| crystal | symmetry | case | method | remark | result |
|---|---|---|---|---|---|
| ruthenium | - | -1.2% equibiaxial strain in (11-20) | DFT (PBEsol) | - | density of states within about 0.2 eV of the Fermi level 0.769 states/eV per atom; mean Fermi velocity 6.727 10⁵ m/s; energy relative to the unstrained cell 9.426 meV/atom; mean in-plane stress, positive in tension -9.344 GPa |
| B2 RhIn | - | - | vdW-DF-C09 | - | density of states within about 0.2 eV of the Fermi level 0.581 states/eV per atom; mean Fermi velocity 3.990 10⁵ m/s |
| Bi2LaLi | #129 | [110] axis strained uniaxially by +0.75% | r2SCAN meta-GGA | doubtful | density of states within about 0.2 eV of the Fermi level 0.227 states/eV per atom; energy relative to the unstrained cell 0.533 meV/atom |
| CsCl-type HgLa | - | -1.5% equibiaxial strain in (001) | r2SCAN+D4 | - | density of states within about 0.2 eV of the Fermi level 1.377 states/eV per atom; mean Fermi velocity 3.227 10⁵ m/s; energy relative to the unstrained cell 1.502 meV/atom; mean in-plane stress, positive in tension -0.662 GPa |
| PbCdS2 | P4/mmm | at 1.5 GPa | BLYP | - | density of states within about 0.2 eV of the Fermi level 0.140 states/eV per atom |
| CuScRbN2 | #115 | - | DFT (PBEsol) | - | density of states within about 0.2 eV of the Fermi level 0.609 states/eV per atom; spin polarisation near the Fermi level 16.59 %; largest spin moment on one atom 0.160 μB |
| Ni2KSe2 | #139 | +2.4% equibiaxial strain in (001) | DFT (PBEsol) | - | density of states within about 0.2 eV of the Fermi level 1.038 states/eV per atom; energy relative to the unstrained cell 4.300 meV/atom; mean in-plane stress, positive in tension 1.488 GPa |
| TiTaMo | Imma | +5.4% shear strain between [100] and [001] | DFT (PBE) | - | density of states within about 0.2 eV of the Fermi level 0.831 states/eV per atom |
| NiAs-type rhodium monotelluride | - | - | DFT (PBE) | - | density of states within about 0.2 eV of the Fermi level 0.679 states/eV per atom |
| PtNi3Al4 | P4/mmm | -3% uniaxial strain along [110] | DFT (PBEsol) | - | density of states within about 0.2 eV of the Fermi level 0.423 states/eV per atom; energy relative to the unstrained cell 5.412 meV/atom; uniaxial stress, positive in tension -4.232 GPa |
| Al2Zr4CN | #164 | - | optB88-vdW | - | density of states within about 0.2 eV of the Fermi level 0.376 states/eV per atom |
| RhLaGe3 | #107 | +2% equibiaxial strain in (001) | DFT (PBE) | - | density of states within about 0.2 eV of the Fermi level 0.380 states/eV per atom; energy relative to the unstrained cell 7.537 meV/atom; mean in-plane stress, positive in tension 2.948 GPa |